## gaseous As(SMe)3
PBE0-D3(BJ) results
shortest centre–ligand As–S bond length: 2.235 Å
longest As–S coordination distance at the As center: 2.248 Å
IAO charge on the central As: 0.41 e
net atomic charge of the central arsenic atom by Bader partitioning: 0.84 e